Computed values

CdCl2, sheet by PBE -> mean electron effective mass 0.48 electron masses